Relaxed structures from a DFT study of interstitial Ge at the 90° Shockley partial in Ge (Fd-3m)

They can include metastable forms and reference structures, such as a clean host or a free molecule. Learned potentials proposed many of the starting structures, and made any amorphous part.

The defect in the dipole's cell (Ge577, charge -2), relaxed in r2SCAN:
577
Lattice="19.6666 -19.7399 -0.006 21.9507 19.7399 -0.0039 0 0 16.0607" pbc="T T T"
Ge 17.182 -13.559 0.03
Ge 24.105 -13.563 0.039
Ge 19.493 -12.742 0.028
Ge 26.37 -12.696 0.035
Ge 12.458 -10.293 0.026
Ge 19.457 -10.28 -0.006
Ge 26.331 -10.266 -0.007
Ge 7.801 -6.955 0.044
Ge 10.131 -6.046 0.043
Ge 32.089 5.8 0.027
Ge 34.34 6.947 0.033
Ge 27.42 9.452 0.003
Ge 29.763 10.281 0.025
Ge 22.715 12.743 0.013
Ge 18.1 13.569 -0.002
Ge 25.028 13.563 0.032
Ge 18.001 16.022 0.023
Ge 20.269 16.87 0.046
Ge 21.942 -16.858 0.08
Ge 17.285 -16.024 0.058
Ge 10.12 -3.523 0.065
Ge 5.28 -2.871 0.096
Ge 39.579 -0.41 0.101
Ge 37.19 0.415 0.089
Ge 36.922 2.89 0.063
Ge 9.043 3.03 0.116
Ge 4.542 3.725 0.092
Ge 24.925 16.025 0.064
Ge 4.949 -0.41 0.246
Ge 2.599 0.422 0.162
Ge 32.04 2.849 0.197
Ge 9.494 0.652 0.54
Ge 32.013 0.429 1.052
Ge 11.864 0.67 1.497
Ge 16.436 -0.415 1.785
Ge 32.082 -7.088 1.948
Ge 27.512 -6.191 1.95
Ge 27.579 -3.754 1.938
Ge 20.759 -3.701 1.934
Ge 13.725 -3.631 1.903
Ge 29.889 -3.029 1.928
Ge 16.125 -2.864 1.908
Ge 23.084 -2.863 1.942
Ge 29.989 -0.591 1.853
Ge 23.328 -0.406 1.919
Ge 18.792 0.412 1.865
Ge 25.659 0.423 1.925
Ge 19.094 2.864 1.909
Ge 12.308 3.051 1.87
Ge 21.427 3.706 1.934
Ge 14.62 3.756 1.889
Ge 14.68 6.196 1.928
Ge 16.981 7 1.941
Ge 10.124 7.105 1.947
Ge 20.664 -13.563 2.041
Ge 13.691 -13.514 2.026
Ge 16.015 -12.712 2.034
Ge 22.955 -12.734 2.04
Ge 22.913 -10.28 2.002
Ge 15.983 -10.248 2.002
Ge 29.777 -10.221 1.951
Ge 11.283 -9.429 2.03
Ge 18.307 -9.441 1.997
Ge 25.202 -9.439 1.997
Ge 18.333 -6.98 1.962
Ge 25.215 -6.996 1.968
Ge 11.301 -6.919 2.039
Ge 20.658 -6.161 1.962
Ge 34.326 -6.16 1.957
Ge 13.658 -6.116 1.958
Ge 34.241 -3.694 1.956
Ge 36.512 -2.881 2.028
Ge 26.04 2.871 1.959
Ge 28.434 3.652 1.968
Ge 28.563 6.133 1.989
Ge 21.546 6.168 1.956
Ge 30.946 6.894 1.964
Ge 23.878 6.993 1.974
Ge 17 9.447 1.962
Ge 30.919 9.406 2.034
Ge 23.913 9.459 1.995
Ge 12.437 10.239 1.953
Ge 19.293 10.285 1.98
Ge 26.244 10.275 2.012
Ge 19.252 12.742 2.002
Ge 26.217 12.748 2.036
Ge 21.547 13.571 2.02
Ge 21.44 16.029 2.048
Ge 18.483 -16.847 2.071
Ge 20.774 -16.02 2.076
Ge 6.592 -6.149 2.055
Ge 6.512 -3.674 2.089
Ge 8.829 -2.77 2.11
Ge 1.47 -0.42 2.145
Ge 36.112 -0.439 2.139
Ge 40.735 0.427 2.096
Ge 5.695 2.896 2.108
Ge 7.915 3.827 2.111
Ge 35.798 3.774 2.094
Ge 7.854 6.258 2.053
Ge 23.733 16.855 2.073
Ge 6.066 0.445 2.274
Ge 33.516 2.885 2.254
Ge 8.439 -0.326 2.473
Ge 33.813 0.454 2.609
Ge 12.926 -0.311 3.583
Ge 15.321 0.425 3.767
Ge 30.943 -6.312 3.948
Ge 30.94 -3.91 3.946
Ge 17.272 -3.698 3.926
Ge 19.63 -2.876 3.938
Ge 26.519 -2.872 3.944
Ge 12.555 -2.761 3.9
Ge 19.899 -0.421 3.89
Ge 26.756 -0.416 3.933
Ge 29.097 0.345 3.905
Ge 22.241 0.427 3.931
Ge 15.668 2.871 3.889
Ge 22.55 2.88 3.948
Ge 17.986 3.695 3.917
Ge 11.259 3.936 3.902
Ge 18.094 6.155 3.944
Ge 11.265 6.338 3.941
Ge 13.58 7.04 3.941
Ge 17.195 -13.548 4.046
Ge 19.505 -12.731 4.045
Ge 26.376 -12.686 4.049
Ge 12.452 -10.28 4.039
Ge 19.466 -10.269 4.01
Ge 26.342 -10.252 4.007
Ge 14.792 -9.445 4.008
Ge 21.775 -9.445 4.006
Ge 28.631 -9.437 3.963
Ge 14.82 -6.962 3.972
Ge 21.8 -6.986 3.975
Ge 28.628 -7.019 3.957
Ge 17.173 -6.164 3.965
Ge 24.107 -6.149 3.974
Ge 24.205 -3.693 3.95
Ge 33.159 -2.984 4.044
Ge 29.62 2.785 3.966
Ge 24.909 3.705 3.97
Ge 32.057 6.088 4.048
Ge 25.034 6.171 3.983
Ge 20.406 6.992 3.964
Ge 27.392 6.969 3.996
Ge 34.411 6.957 4.047
Ge 13.58 9.459 3.959
Ge 20.438 9.453 3.984
Ge 27.419 9.453 4.021
Ge 15.863 10.292 3.957
Ge 22.75 10.28 4.003
Ge 29.759 10.288 4.036
Ge 15.82 12.736 3.963
Ge 22.716 12.743 4.024
Ge 18.101 13.572 4.008
Ge 25.029 13.563 4.044
Ge 18.001 16.023 4.037
Ge 21.946 -16.854 4.089
Ge 17.323 -16.01 4.088
Ge 24.111 -13.556 4.052
Ge 7.8 -6.949 4.061
Ge 10.13 -6.043 4.057
Ge 10.119 -3.52 4.081
Ge 5.282 -2.87 4.106
Ge 39.643 -0.407 4.109
Ge 37.292 0.427 4.104
Ge 36.975 2.896 4.092
Ge 9.041 3.031 4.131
Ge 32.08 3.58 4.129
Ge 4.547 3.731 4.103
Ge 24.927 16.025 4.075
Ge 20.274 16.868 4.055
Ge 4.953 -0.409 4.248
Ge 2.606 0.425 4.154
Ge 32.718 -0.626 4.536
Ge 9.491 0.653 4.555
Ge 11.859 0.67 5.512
Ge 30.389 -0.615 5.723
Ge 16.435 -0.414 5.805
Ge 20.771 -3.699 5.95
Ge 13.722 -3.628 5.919
Ge 29.912 -3.01 5.942
Ge 16.122 -2.863 5.924
Ge 23.367 -0.403 5.94
Ge 18.792 0.412 5.887
Ge 19.093 2.864 5.926
Ge 12.306 3.05 5.884
Ge 14.618 3.757 5.903
Ge 14.68 6.196 5.942
Ge 16.979 7.005 5.947
Ge 16.005 -12.737 6.05
Ge 15.974 -10.265 6.019
Ge 22.925 -10.268 6.018
Ge 29.779 -10.217 5.966
Ge 18.303 -9.449 6.013
Ge 25.215 -9.425 6.012
Ge 32.087 -7.074 5.963
Ge 18.333 -6.985 5.978
Ge 25.235 -6.979 5.983
Ge 20.662 -6.16 5.979
Ge 27.535 -6.168 5.966
Ge 34.367 -6.244 5.992
Ge 13.658 -6.113 5.975
Ge 34.315 -3.818 6.016
Ge 27.597 -3.727 5.955
Ge 23.103 -2.858 5.959
Ge 36.538 -2.881 6.048
Ge 25.715 0.424 5.962
Ge 26.073 2.872 5.971
Ge 28.487 3.64 5.992
Ge 21.425 3.706 5.955
Ge 28.549 6.125 6.011
Ge 21.546 6.168 5.972
Ge 23.879 6.993 5.991
Ge 10.124 7.108 5.961
Ge 16.999 9.453 5.962
Ge 23.912 9.459 6.011
Ge 12.435 10.249 5.966
Ge 19.295 10.284 5.991
Ge 26.243 10.275 6.03
Ge 19.256 12.738 6.011
Ge 21.55 13.569 6.031
Ge 18.515 -16.84 6.092
Ge 20.797 -16.01 6.096
Ge 13.681 -13.575 6.061
Ge 20.676 -13.553 6.057
Ge 22.967 -12.724 6.055
Ge 11.288 -9.42 6.051
Ge 11.3 -6.912 6.055
Ge 6.59 -6.145 6.071
Ge 6.509 -3.67 6.105
Ge 8.827 -2.769 6.125
Ge 36.24 -0.417 6.149
Ge 40.801 0.437 6.095
Ge 33.402 2.788 6.121
Ge 5.692 2.898 6.123
Ge 35.721 3.691 6.083
Ge 7.912 3.829 6.126
Ge 7.854 6.261 6.068
Ge 30.907 6.938 6.06
Ge 30.915 9.441 6.056
Ge 26.216 12.749 6.052
Ge 21.447 16.025 6.056
Ge 23.739 16.856 6.083
Ge 1.512 -0.416 6.151
Ge 6.058 0.445 6.287
Ge 33.884 0.348 6.353
Ge 8.434 -0.325 6.487
Ge 12.918 -0.311 7.597
Ge 15.31 0.426 7.779
Ge 17.274 -3.697 7.938
Ge 19.632 -2.873 7.95
Ge 12.551 -2.761 7.917
Ge 19.915 -0.418 7.906
Ge 26.941 -0.398 7.913
Ge 29.408 0.281 7.907
Ge 22.268 0.425 7.947
Ge 15.662 2.871 7.903
Ge 17.979 3.698 7.927
Ge 11.258 3.934 7.916
Ge 19.47 -10.267 8.024
Ge 26.348 -10.246 8.023
Ge 14.795 -9.446 8.024
Ge 21.78 -9.439 8.02
Ge 28.636 -9.428 7.979
Ge 14.821 -6.962 7.987
Ge 21.811 -6.979 7.989
Ge 28.64 -7.006 7.975
Ge 30.953 -6.29 7.966
Ge 17.174 -6.163 7.979
Ge 24.122 -6.138 7.987
Ge 30.976 -3.884 7.961
Ge 24.233 -3.68 7.965
Ge 33.219 -2.997 8.03
Ge 26.551 -2.839 7.961
Ge 29.674 2.762 7.99
Ge 22.565 2.88 7.96
Ge 24.931 3.701 7.983
Ge 18.092 6.156 7.952
Ge 25.033 6.169 8.001
Ge 11.264 6.336 7.955
Ge 13.578 7.04 7.954
Ge 20.404 6.994 7.977
Ge 27.391 6.963 8.024
Ge 13.581 9.46 7.971
Ge 20.437 9.453 7.997
Ge 27.416 9.45 8.04
Ge 15.878 10.257 7.981
Ge 22.749 10.282 8.017
Ge 15.849 12.686 7.995
Ge 22.716 12.744 8.038
Ge 18.116 13.561 8.022
Ge 18.025 16.012 8.049
Ge 21.951 -16.851 8.113
Ge 17.313 -16.009 8.088
Ge 24.114 -13.553 8.069
Ge 17.2 -13.548 8.061
Ge 19.51 -12.728 8.058
Ge 26.379 -12.681 8.065
Ge 12.457 -10.28 8.057
Ge 7.795 -6.943 8.079
Ge 10.128 -6.042 8.075
Ge 10.115 -3.519 8.097
Ge 5.281 -2.866 8.122
Ge 39.732 -0.408 8.104
Ge 37.421 0.432 8.096
Ge 36.964 2.883 8.091
Ge 9.04 3.03 8.145
Ge 32.113 3.536 8.102
Ge 4.551 3.733 8.124
Ge 32.086 6.055 8.069
Ge 34.42 6.957 8.066
Ge 29.753 10.294 8.064
Ge 25.028 13.567 8.059
Ge 24.927 16.028 8.089
Ge 20.295 16.861 8.07
Ge 2.611 0.427 8.179
Ge 32.775 -0.602 8.293
Ge 4.955 -0.406 8.269
Ge 9.483 0.652 8.572
Ge 11.854 0.668 9.529
Ge 16.427 -0.414 9.812
Ge 13.721 -3.631 9.933
Ge 16.122 -2.864 9.937
Ge 30.577 -0.623 9.931
Ge 23.425 -0.409 9.939
Ge 18.779 0.417 9.888
Ge 25.807 0.403 9.947
Ge 19.088 2.87 9.935
Ge 12.304 3.048 9.9
Ge 14.615 3.756 9.918
Ge 15.977 -10.264 10.035
Ge 22.926 -10.267 10.032
Ge 29.78 -10.222 9.979
Ge 18.304 -9.448 10.027
Ge 25.217 -9.42 10.026
Ge 32.087 -7.078 9.977
Ge 18.335 -6.984 9.991
Ge 25.242 -6.972 9.998
Ge 34.376 -6.271 9.997
Ge 20.663 -6.159 9.99
Ge 27.543 -6.152 9.981
Ge 13.657 -6.116 9.99
Ge 34.319 -3.853 10.013
Ge 20.772 -3.697 9.958
Ge 27.621 -3.705 9.973
Ge 29.95 -3 9.975
Ge 23.105 -2.858 9.964
Ge 34.094 0.367 10.016
Ge 26.089 2.859 9.985
Ge 28.502 3.606 10.011
Ge 21.421 3.711 9.958
Ge 28.557 6.101 10.028
Ge 14.678 6.195 9.956
Ge 21.542 6.172 9.985
Ge 16.984 6.986 9.966
Ge 23.874 6.997 10.005
Ge 10.124 7.104 9.975
Ge 17.01 9.426 9.983
Ge 23.908 9.463 10.026
Ge 12.435 10.246 9.979
Ge 19.298 10.278 10.008
Ge 26.239 10.281 10.044
Ge 19.264 12.732 10.028
Ge 21.556 13.567 10.049
Ge 18.491 -16.843 10.107
Ge 20.781 -16.012 10.112
Ge 13.69 -13.573 10.081
Ge 20.673 -13.555 10.073
Ge 16.01 -12.734 10.064
Ge 22.965 -12.724 10.07
Ge 11.288 -9.427 10.069
Ge 11.299 -6.917 10.07
Ge 6.585 -6.14 10.089
Ge 6.505 -3.667 10.121
Ge 36.544 -2.908 10.05
Ge 8.824 -2.768 10.143
Ge 36.375 -0.437 10.098
Ge 40.802 0.435 10.131
Ge 33.436 2.769 10.1
Ge 5.694 2.897 10.142
Ge 35.732 3.697 10.096
Ge 7.914 3.827 10.142
Ge 7.854 6.258 10.083
Ge 30.916 6.913 10.075
Ge 30.918 9.425 10.069
Ge 26.212 12.754 10.066
Ge 21.455 16.023 10.077
Ge 23.744 16.857 10.103
Ge 1.513 -0.415 10.18
Ge 6.052 0.444 10.311
Ge 8.429 -0.325 10.508
Ge 12.921 -0.311 11.613
Ge 32.79 -0.593 11.751
Ge 15.315 0.426 11.794
Ge 12.553 -2.761 11.931
Ge 19.903 -0.419 11.896
Ge 29.364 0.266 11.948
Ge 22.249 0.426 11.916
Ge 15.665 2.872 11.918
Ge 17.983 3.698 11.947
Ge 11.258 3.933 11.933
Ge 19.464 -10.273 12.039
Ge 26.342 -10.253 12.036
Ge 14.79 -9.452 12.039
Ge 21.773 -9.446 12.034
Ge 28.632 -9.438 11.989
Ge 14.82 -6.967 12.002
Ge 21.802 -6.986 12.002
Ge 28.634 -7.018 11.986
Ge 30.95 -6.306 11.987
Ge 17.172 -6.166 11.992
Ge 24.11 -6.148 12.001
Ge 30.969 -3.904 11.991
Ge 17.274 -3.7 11.95
Ge 24.211 -3.689 11.974
Ge 33.211 -2.999 11.989
Ge 19.631 -2.875 11.958
Ge 26.523 -2.856 11.973
Ge 26.911 -0.412 11.98
Ge 29.661 2.748 12.036
Ge 22.553 2.88 11.961
Ge 24.913 3.704 11.976
Ge 18.091 6.157 11.979
Ge 25.034 6.171 12.008
Ge 11.263 6.334 11.97
Ge 13.578 7.037 11.969
Ge 20.403 6.994 11.995
Ge 27.392 6.969 12.028
Ge 13.58 9.456 11.985
Ge 20.436 9.454 12.018
Ge 27.418 9.454 12.045
Ge 15.882 10.237 11.991
Ge 22.748 10.282 12.036
Ge 15.857 12.658 11.998
Ge 18.116 13.553 12.036
Ge 21.943 -16.855 12.127
Ge 17.291 -16.016 12.112
Ge 17.191 -13.554 12.08
Ge 24.11 -13.558 12.084
Ge 19.501 -12.735 12.075
Ge 26.376 -12.687 12.079
Ge 12.453 -10.291 12.075
Ge 7.797 -6.946 12.088
Ge 10.129 -6.043 12.09
Ge 10.116 -3.52 12.112
Ge 5.278 -2.868 12.143
Ge 39.707 -0.41 12.136
Ge 37.387 0.424 12.134
Ge 36.935 2.879 12.123
Ge 32.106 3.511 12.109
Ge 4.545 3.729 12.137
Ge 32.074 6.04 12.095
Ge 34.409 6.944 12.083
Ge 29.758 10.29 12.077
Ge 22.714 12.744 12.06
Ge 25.026 13.566 12.079
Ge 18.027 16.003 12.058
Ge 24.923 16.028 12.111
Ge 20.292 16.86 12.086
Ge 2.594 0.423 12.213
Ge 9.041 3.029 12.162
Ge 4.945 -0.408 12.295
Ge 9.487 0.651 12.588
Ge 11.858 0.668 13.544
Ge 33.904 0.312 13.72
Ge 16.438 -0.415 13.825
Ge 13.724 -3.63 13.947
Ge 23.329 -0.407 13.931
Ge 18.796 0.413 13.901
Ge 25.662 0.425 13.914
Ge 12.307 3.049 13.915
Ge 14.619 3.756 13.934
Ge 22.909 -10.287 14.047
Ge 29.774 -10.226 13.993
Ge 18.295 -9.457 14.041
Ge 25.196 -9.451 14.041
Ge 32.083 -7.091 13.994
Ge 18.327 -6.992 14.006
Ge 25.203 -7.014 14.012
Ge 34.376 -6.294 13.986
Ge 20.655 -6.166 14.004
Ge 27.496 -6.222 13.994
Ge 13.658 -6.115 14.004
Ge 34.328 -3.884 13.967
Ge 27.521 -3.798 13.978
Ge 20.761 -3.704 13.973
Ge 29.816 -3.11 13.981
Ge 16.125 -2.864 13.951
Ge 23.089 -2.864 13.977
Ge 19.094 2.865 13.952
Ge 26.046 2.871 13.984
Ge 21.427 3.706 13.973
Ge 28.443 3.658 13.994
Ge 28.566 6.138 14.03
Ge 14.679 6.196 13.972
Ge 21.545 6.168 14
Ge 16.98 7 13.992
Ge 23.877 6.993 14.018
Ge 10.121 7.101 13.99
Ge 17 9.446 14.016
Ge 23.912 9.459 14.041
Ge 12.431 10.236 13.995
Ge 19.294 10.283 14.028
Ge 18.486 -16.849 14.121
Ge 20.775 -16.022 14.125
Ge 13.655 -13.582 14.114
Ge 20.664 -13.566 14.088
Ge 15.985 -12.752 14.079
Ge 22.954 -12.739 14.085
Ge 15.967 -10.276 14.052
Ge 11.284 -9.43 14.086
Ge 11.301 -6.92 14.083
Ge 6.59 -6.148 14.104
Ge 6.509 -3.673 14.138
Ge 36.536 -2.917 14.053
Ge 30.236 -0.73 14.071
Ge 36.213 -0.464 14.069
Ge 33.369 2.684 14.115
Ge 35.665 3.677 14.126
Ge 7.852 6.256 14.098
Ge 30.945 6.896 14.141
Ge 30.918 9.407 14.075
Ge 26.243 10.275 14.058
Ge 19.254 12.737 14.052
Ge 26.215 12.749 14.082
Ge 21.548 13.57 14.07
Ge 21.441 16.028 14.099
Ge 23.733 16.856 14.125
Ge 8.827 -2.77 14.158
Ge 1.48 -0.419 14.214
Ge 40.75 0.426 14.176
Ge 5.692 2.895 14.156
Ge 7.912 3.825 14.157
Ge 6.057 0.443 14.326
Ge 8.433 -0.326 14.523
Ge 32.463 -0.85 15.2
Ge 12.928 -0.312 15.627
Ge 15.323 0.425 15.808
Ge 33.132 -3.077 15.899
Ge 12.556 -2.762 15.946
Ge 26.647 -0.454 15.94
Ge 19.902 -0.419 15.925
Ge 28.946 0.294 15.904
Ge 15.668 2.871 15.934
Ge 11.26 3.936 15.948
Ge 21.765 -9.456 16.05
Ge 28.619 -9.459 16.007
Ge 14.824 -6.961 16.016
Ge 21.787 -6.998 16.019
Ge 28.607 -7.046 16.002
Ge 30.92 -6.352 16.006
Ge 17.174 -6.161 16.008
Ge 24.091 -6.167 16.017
Ge 30.902 -3.961 15.982
Ge 17.275 -3.696 15.967
Ge 24.177 -3.714 15.997
Ge 19.632 -2.874 15.977
Ge 26.483 -2.907 15.99
Ge 22.243 0.427 15.953
Ge 29.507 2.729 16.007
Ge 22.554 2.88 15.984
Ge 17.986 3.695 15.962
Ge 24.913 3.707 16
Ge 18.094 6.154 15.993
Ge 25.034 6.173 16.025
Ge 11.264 6.338 15.986
Ge 13.58 7.038 15.985
Ge 20.406 6.992 16.01
Ge 27.391 6.968 16.041
Ge 13.579 9.457 16.002
Ge 20.437 9.453 16.034
Ge 15.865 10.281 16.024
Ge 15.824 12.721 16.04
Ge 14.789 -9.442 16.052
Ge 22.75 10.28 16.05
